Calculated properties

When the reaction Ni(tmeda)(C2H5)Cl* → Ni(tmeda)(C2H4)Cl* + H* on Al-terminated NiAl(100) (tmeda: tetramethylethylenediamine) is calculated with RPBE//rev-vdW-DF2 (remark: this method puts whole depositions too far uphill; a bond is so stretched that an adsorbate may be little more than its pieces; a pose with a barely broken bond is lower), the ΔE of reaction with adsorbates at infinite separation is -0.84 eV.
When *CH$_{2}$NC → *CH$_{2}$ + *CN on the Si-terminated (110) facet of Mo$_{5}$Si$_{3}$ is calculated with r2SCAN+rVV10//rev-vdW-DF2 (remark: not checked against measurements), the ΔE of reaction with adsorbates at infinite separation is -0.66 eV.
When the reaction In-O + HBr → In-Br + H-O of one molecule with one In-O bond in InGaZnO$_{4}$ with an amorphous structure (one In–O bond (2.19 Å, chosen for a low saddle-point energy), In under attack 6-fold coordinated by O, leaving O shared by 1 Zn and 3 In at 93°, 98° and 128° to the bond) is calculated with rev-vdW-DF2 on r2SCAN+rVV10 geometries (remark: the same calculation in r2SCAN+rVV10 missed its lab check on reaction energies; a learned potential made the glass; other bonds change too; the search is unsure in glasses with a metal; the molecule falls apart with no barrier; the attacked bond doesn't fully break), the reaction energy relative to the gas-phase molecule and the pristine glass (negative = exothermic) is 0.34 eV.
When the reaction N2H4* + Br* → NH2NH* + HBr* on Mo(321) precovered with 6.3 Br per nm² (1.11 nm² cell) is calculated with RPBE//rev-vdW-DF2 (remark: not checked against measurements), the ΔE of reaction with adsorbates at infinite separation is 0.87 eV.
When CH$_{2}$C(O)CHC(C)O(a) → CH$_{2}$C(O)CHCO(a) + C(a) on the rhodium (100) surface is calculated with optB88-vdW//rev-vdW-DF2 (remark: not checked against measurements), the ΔE of reaction with adsorbates at infinite separation is -0.93 eV.
We ran HSE06-D3(BJ)//r2SCAN+rVV10 on the reaction O-Zr(NMe2)3* + OH → O-Zr(NMe2)2(NMeCH2)* + H2O (hydrogen abstraction by a radical; following O-H* + Zr(NMe2)4 → O-Zr(NMe2)3* + HNMe2; the grafted Zr is bonded to one O and one OH of the surface) on α-cristobalite SiO$_{2}$(101) surface with a single-silanol density of 4.9 nm⁻² (A = 1.63 nm² per surface cell) (remark: not checked against measurements; the starting surface has a lower form) and found that its reaction energy from separated reactants to separated products is -1.32 eV, its reaction energy ΔE, separated reactants → adsorbed products (before desorption) is -1.53 eV and its desorption energy of the gaseous product is 0.21 eV.
We ran rev-vdW-DF2 on the reaction Al(CH3)(Cp)* → Al(Cp)* + CH3* on Al-terminated Ni2Al3(10-11) (remark: this method puts whole depositions too far uphill) and found that its ΔE of reaction with adsorbates at infinite separation is -0.36 eV.
When the etch step (*N)3Si(NH2) + HF(g) + H2O(g) → (*N)3SiF + H2O(g) + NH3(g) (HF replacing NH2, with H2O as the proton's relay) on β-Si$_{3}$N$_{4}$(10$\bar{1}$0) with a mixed termination of 4.5 NH$_{2}$ nm⁻² and 4.5 NH nm⁻² (simulation cell of 1.32 nm²) is calculated with rev-vdW-DF2//r2SCAN+rVV10 (remark: not checked against measurements), the reaction energy from separated reactants to separated products is -0.87 eV, the ΔE$_{rxn}$ (separated reactants → separated products, best site found) is -1.03 eV and the energy of the adsorbed products relative to the separated reactants is -1.92 eV.
We ran rev-vdW-DF2//r2SCAN+rVV10 on the ligand transfer O* + Hhfac → O-H* + hfac*, which hands hfac to a top Ca atom (originally bonded to 5 O) on CaO (100) surface, no adsorbates (surface area of 1.37 nm² per cell) (remark: not checked against measurements) and found that its E(product) − E(separated reactants) is -2.68 eV.
We ran RPBE//r2SCAN+rVV10 on the ligand transfer F* + SiHCl(CH3)2 → Cl* + SiHF(CH3)2, which hands Cl to a top Pb atom (originally bonded to 7 F) on β-PbF$_{2}$(111) surface (surface area of 1.35 nm² per cell) (remark: not checked against measurements; may include a rearrangement of the surface; other bonds change too) and found that its E(separated products) − E(most strongly bound state found) is 0.06 eV.
When dissociation of adsorbed N$_{2}$H$_{4}$ into 2 adsorbed NH$_{2}$ on Ir(111) at a F precoverage of 7.8 nm⁻² (in-plane cell area 1.03 nm²) is calculated with optB88-vdW//rev-vdW-DF2 (remark: not checked against measurements), the ΔE of reaction with adsorbates at infinite separation is -0.09 eV.
When the reaction Al(CH$_{3}$)$_{3}$* → Al(CH$_{3}$)$_{2}$* + CH$_{3}$* on Al/Sc-terminated Al$_{3}$Sc(111) precovered with 8.6 CH$_{3}$ per nm² (in-plane cell area 1.16 nm²) is calculated with RPBE//rev-vdW-DF2 (remark: this method puts whole depositions too far uphill), the ΔE of reaction with adsorbates at infinite separation is 2.00 eV.
When Zn(Me-amd)(ads) → Zn(ads) + Me-amd(ads) on Co(0001) (Me-amd: N,N'-dimethylacetamidinate) is calculated with RPBE//rev-vdW-DF2 (remark: this method puts whole depositions too far uphill), the ΔE of reaction with adsorbates at infinite separation is -0.11 eV.
We ran HSE06-D3(BJ)//r2SCAN+rVV10 on the ligand transfer Cl* + HCOOH → HCOO* + HCl, which hands HCOO to a top Hf atom (originally bonded to 4 O and 3 Cl) on chlorine-terminated m-HfO$_{2}$($\bar{1}$11) with a Cl surface density of 9.2 nm⁻² (surface area of 1.31 nm² per cell) (remark: not checked against measurements; includes the strain of a crowded layer) and found that its net reaction energy including product desorption, relative to the separated reactants, for the lowest-energy surface form found is -0.26 eV.
We ran r2SCAN+rVV10//rev-vdW-DF2 on HCHO* dissociation to CH$_{2}$* + O* on C$_{2}$H$_{5}$/Ru(0001) with 5.9 C$_{2}$H$_{5}$ species/nm² (in-plane cell area 1.02 nm²) (remark: not checked against measurements; the layer rearranges into a higher form than its reference, and a lower one may exist) and found that its ΔE of reaction with adsorbates at infinite separation is -1.27 eV.
We ran r2SCAN on r2SCAN+rVV10 geometries on the reaction Ta-O + H2S → Ta-SH + H-O of one molecule with one Ta-O bond in Ta$_{2}$O$_{5}$ with an amorphous structure (attack at the Ta of one TaO6 unit, 1.87 Å bond taken as typical, leaving O shared by 2 Ta with a bridging angle of 135°) (remark: the same calculation in r2SCAN+rVV10 missed its lab check on reaction energies; a learned potential made the glass; other bonds change too; the search is unsure in glasses with a metal; the molecule splits at another bond first; the attacked bond doesn't fully break) and found that its reaction energy relative to the gas-phase molecule and the pristine glass (negative = exothermic) is 1.81 eV.
When the reaction SiCH3* → CH3* + Si* on Sc/Si-terminated ScSi(010) (axes c < a < b) is calculated with optB88-vdW//rev-vdW-DF2 (remark: not checked against measurements), the ΔE of reaction with adsorbates at infinite separation is -0.38 eV.
When the reaction Al(C2H5)(Cp)* → Al(Cp)* + C2H5* on Al/Cu-terminated η2-CuAl(001) (axes b < c < a) is calculated with rev-vdW-DF2 (remark: this method puts whole depositions too far uphill), the ΔE of reaction with adsorbates at infinite separation is -0.10 eV.
When CH$_{2}$CNCCH* dissociation into CHCN* and CH$_{2}$C* on the Co/Si-terminated CoSi$_{2}$(110) surface is calculated with r2SCAN+rVV10//rev-vdW-DF2 (remark: not checked against measurements), the ΔE of reaction with adsorbates at infinite separation is 0.32 eV.
When the reaction Hf(MeCp)(NH)* → Hf(NH)* + (MeCp)* on Hf/N-terminated HfN(100) is calculated with r2SCAN+rVV10//rev-vdW-DF2 (remark: this method puts whole depositions too far uphill), the ΔE of reaction with adsorbates at infinite separation is 1.17 eV.
When the reaction N2O* → N2* + O* on Pt(111) is calculated with r2SCAN+rVV10//rev-vdW-DF2 (remark: not checked against measurements), the ΔE of reaction with adsorbates at infinite separation is -2.05 eV.
When the reaction SiCl4 → SiCl3* + Cl* (dissociative adsorption) on pristine Ta(110) surface (A = 1.23 nm² per surface cell) is calculated with rev-vdW-DF2//r2SCAN+rVV10 (remark: not checked against measurements; other bonds change too), the energy of the product relative to the separated reactants is -6.49 eV.
We ran RPBE//rev-vdW-DF2 on CH$_{3}$CCHC* dissociation to CH$_{2}$CCHC* + H* on the RuAl(110) surface exposing both Al and Ru (remark: not checked against measurements) and found that its ΔE of reaction with adsorbates at infinite separation is -0.09 eV.
We ran r2SCAN+rVV10 on the reaction Se-Se + H2 → Se-H + H-Se of one molecule with one Se-Se bond in GeSe$_{2}$ with an amorphous structure (at one 2.41 Å bond picked for a low transition state, with the attacked Se bonded to 1 Ge and 1 Se, and the leaving Se to 1 Se and 1 Ge at an angle of 96° to the bond) (remark: this method missed its lab check on reaction energies; a learned potential made the glass; other bonds change too) and found that its reaction energy relative to the gas-phase molecule and the pristine glass (negative = exothermic) is -0.02 eV.
We ran r2SCAN+rVV10//rev-vdW-DF2 on the reaction SiF2CH3* → CH3* + SiF2* on Mo/Si-terminated tetragonal MoSi2(110) (remark: not checked against measurements) and found that its ΔE of reaction with adsorbates at infinite separation is 0.56 eV.
We ran r2SCAN+rVV10 on the reaction O-H* + TiI4 → O-TiI3* + HI (first ligand exchange) on hydroxylated anatase TiO2(001), with 4.7 terminal OH per nm² (1.28 nm² cell) (remark: not checked against measurements) and found that its reaction energy from separated reactants to separated products is -0.21 eV, its reaction energy from separated reactants to separated products, best site found is -0.57 eV, its reaction energy ΔE, separated reactants → adsorbed products (before desorption) is -0.67 eV and its desorption energy of the gaseous product is 0.46 eV.
When the reaction Al(iPr-amd)I* → Al(iPr-amd)* + I* on Al/Cu-terminated θ-CuAl2(101) (iPr-amd: N,N'-diisopropylacetamidinate) is calculated with r2SCAN+rVV10//rev-vdW-DF2 (remark: this method puts whole depositions too far uphill), the ΔE of reaction with adsorbates at infinite separation is 0.14 eV.
We ran rev-vdW-DF2 on r2SCAN+rVV10 geometries on the reaction Nb-O + HBr → Nb-Br + H-O of one molecule with one Nb-O bond in amorphous Nb2O5 (at one 2.01 Å bond picked as typical, with the attacked Nb bonded to 5 O, and the leaving O to 2 Nb at an angle of 141° to the bond) (remark: the same calculation in r2SCAN+rVV10 missed its lab check on reaction energies; a learned potential made the glass; other bonds change too; the search is unsure in glasses with a metal; the molecule splits at another bond first; the attacked bond doesn't fully break) and found that its reaction energy relative to the gas-phase molecule and the pristine glass (negative = exothermic) is -0.05 eV.
When the reaction Si-N + HCl → Si-Cl + H-N of one molecule with one Si-N bond in Si$_{52}$N$_{56}$H$_{16}$ supercell representing Si-rich amorphous SiN:H with 13 at% H (one typical site, r(Si–N) = 1.75 Å, CN of attacked Si = 1 H + 3 N, CN of leaving N = 3 Si, θ(Si–N–Si) = 108°, 133° from the reacting bond) is calculated with r2SCAN+rVV10 (remark: this method missed its lab check on reaction energies; the glass is a bond-switching model), the reaction energy relative to the gas-phase molecule and the pristine glass (negative = exothermic) is 0.11 eV.
When the reaction Si-O + HCl → Si-Cl + H-O of one molecule with one Si-O bond in amorphous SiOₓ with x = 1.5 (modelled as Si44O66) (at one 1.66 Å bond picked for a low transition state, with the attacked Si bonded to 2 O and 2 Si, and the leaving O to 2 Si at an angle of 145° to the bond) is calculated with rev-vdW-DF2 on r2SCAN+rVV10 geometries (remark: the same calculation in r2SCAN+rVV10 missed its lab check on reaction energies; the glass is a bond-switching model), the reaction energy relative to the gas-phase molecule and the pristine glass (negative = exothermic) is -0.11 eV.
When H loss from SiH$_{4}$* to give SiH$_{3}$* and H* on the Si-terminated (111) facet of NiSi$_{2}$ already carrying 7.8 Cl adatoms per nm² (in-plane cell area 1.15 nm²) is calculated with optB88-vdW//rev-vdW-DF2 (remark: not checked against measurements; the surface itself rearranges; the layer rearranges into a higher form than its reference, and a lower one may exist), the ΔE of reaction with adsorbates at infinite separation is 1.11 eV.
When the reaction Zr(CH3)I3* + H* → ZrI3* + CH4* on Al-terminated D023-ZrAl3(110) is calculated with r2SCAN+rVV10//rev-vdW-DF2 (remark: this method puts whole depositions too far uphill), the ΔE of reaction with adsorbates at infinite separation is 0.28 eV.